First-principles data

[fully quasi-harmonic phonons in HSE06 (with r²SCAN's k-mesh correction)] ZnRh2O4 (Fd-3m): full-QHA orientation-averaged linear expansion coefficient αL at room temperature with the HSE06 hybrid functional = 5.0 ppm/°C
[fully quasi-harmonic phonons in HSE06 (with r²SCAN's k-mesh correction)] calcite-type ScBO3 (R-3c): full-QHA orientation-averaged linear expansion coefficient αL at room temperature with the HSE06 hybrid functional = 5.2 ppm/°C; vs observed: linear thermal expansion coefficient 9.72 10⁻⁶/K (calcite type, along c, 298 K)